r2SCAN gives an O atom (bonded to 2 Ga and 1 Zn; 2.18 Å from the defect) at interstitial H (charge -1; as a hydroxyl; nearest metals Ga at 2.4 Å, Zn at 2.5 Å, Zn at 2.7 Å, Ga at 3.2 Å and Ga at 3.2 Å) in a-GaZnO (Ga:Zn = 2:1) (remark: such values missed their lab check; a learned potential made the glass; metals trap two of the electrons) a ¹⁷O quadrupole coupling constant (C_Q) of 4.15 MHz and an asymmetry parameter of the nuclear quadrupole interaction of 0.37.
HSE06 on r²SCAN geometries gives an O atom (bonded to 3 In and 1 Ga; 2.61 Å from the defect) at an O vacancy with one H 3.6 Å away (charge -1; as H on metal; the missing O was bonded to 3 In and 1 Ga; the metals nearest to the vacant site are Ga at 1.3 Å, In at 1.7 Å, In at 2.6 Å, In at 2.6 Å and In at 3.7 Å) in a-InGaO (In:Ga = 3:1) (remark: such values missed their lab check; a learned potential made the glass; metals trap two of the electrons, and in HSE06 such forms are almost never as stable as charge +1) a ¹⁷O quadrupole coupling constant (C_Q) of 2.94 MHz.